Calculated properties

clean (100) surface of TiN, full inhibitor layer of benzaldehyde (bound by benzaldehyde → benzaldehyde*), 1.78 nm² periodic slab, molecular surface concentration 2.2 nm⁻² by optB88-vdW//r2SCAN+rVV10 (remark: r2SCAN+rVV10 missed its lab check on layers' densities and losses; some of the full layer's molecules are radicals) → average reaction energy per molecule -1.93 eV
hydroxylated monoclinic HfO2(-111), with 2.3 terminal OH and 2.3 bridging OH per nm², full inhibitor layer of butanethiol (bound by BuSH + OH* → C4H9S* + H2O), 1.31 nm² cell, 3.8 molecules per nm² by HSE06-D3(BJ)//r2SCAN+rVV10 (remark: r2SCAN+rVV10 missed its lab check on layers' densities and losses; the full layer is unfavourable at 200 °C and 100 Pa) → average reaction energy per molecule -0.46 eV
bare tungsten(110), full inhibitor layer of (tert-butyl)(dimethylamino)dimethylsilane (bound by SiMe2(tBu)(NMe2) → SiC8H20N* + ½ H2), 1.48 nm² periodic slab, molecular surface concentration 2.0 nm⁻² by RPBE//r2SCAN+rVV10 (remark: r2SCAN+rVV10 missed its lab check on layers' densities and losses; its electronic state is in doubt) → average reaction energy per molecule 1.06 eV